am-InGaZnO4, O atom (bonded to 1 Ga and 3 Zn; 3.55 Å from the defect) at an O vacancy (charge 0; the missing O was bonded to 1 In, 1 Ga and 1 Zn; nearest metals In at 1.6 Å, Ga at 1.6 Å, Zn at 2.7 Å, Zn at 3.1 Å and Ga at 3.4 Å) | LAK on r²SCAN geometries (remark: such values missed their lab check; a learned potential made the glass) | nuclear quadrupole coupling constant C_Q of ¹⁷O: 1.44 MHz